First-principles data

Q: What does r2SCAN molecular dynamics give for a recoiling C atom in SiC (F-43m) (bonded to 4 Si, 184-atom cell at 0 K, kicked about 3° off [110], 33° from pointing at a bonded neighbour, on a line that passes 0.2 Å from the C atom 3.1 Å ahead)?
A: The farthest excursion of the struck atom (after a recoil of 27.1 eV) is 6.03 Å and the farthest excursion of the struck atom (after a recoil of 29.7 eV) is 5.73 Å.